4H-SiC (space group P6₃mc), chlorine substituting for carbon, 4H polytype, hexagonal (h) C site, charge -1; PBEsol (partly with r2SCAN force constants) + T-matrix (remark: not checked against measurements; the defect's scattering is probably a little low; a charged defect's resonance can depend on the cell's size; from a small supercell, whose images affect the defect strongly); first (lowest) phonon-scattering resonance frequency, from phase shifts, whether sharp or broad 5.8 THz